Ru3Pt [Pmm2], +1.6% uniaxial strain along [010], other dimensions held by PBEsol -> electronic density of states near the Fermi level (within about 0.2 eV) 1.105 states/eV per atom, avg. Fermi velocity vF 3.840 10⁵ m/s, E_strain 6.316 meV/atom, σ_uniaxial (tensile > 0) 9.307 GPa
Mo2NiPt [P2/m, #10] by optB88-vdW -> electronic density of states near the Fermi level (within about 0.2 eV) 1.058 states/eV per atom, avg. Fermi velocity vF 4.395 10⁵ m/s
CoGe4Ni2Pd [Pm, #6] by PBEsol -> electronic density of states near the Fermi level (within about 0.2 eV) 0.332 states/eV per atom
CoIr2Si6 [P-3m1, #164], at the lattice parameters of CoNi2Si6 by PBEsol -> electronic density of states near the Fermi level (within about 0.2 eV) 0.276 states/eV per atom
PSbZn3 [Pmm2, #25], ε_biax = -2.4% in the (001) plane by LDA (remark: doubtful) -> electronic density of states near the Fermi level (within about 0.2 eV) 0.184 states/eV per atom, E_strain 7.965 meV/atom
sudburyite (palladium antimonide) [P63/mmc, #194] by PBEsol -> electronic density of states near the Fermi level (within about 0.2 eV) 0.453 states/eV per atom, avg. Fermi velocity vF 8.140 10⁵ m/s, melting temperature Tm 1045 K; vs lab value: melting point = 800 °C (thermal analysis)
Sc2FeO3S [P-6m2] by PBEsol (remark: doubtful) -> electronic density of states near the Fermi level (within about 0.2 eV) 0.218 states/eV per atom, degree of spin polarisation around EF -61.85 %
Ge4C [C2/m] by PBE -> electronic density of states near the Fermi level (within about 0.2 eV) 0.076 states/eV per atom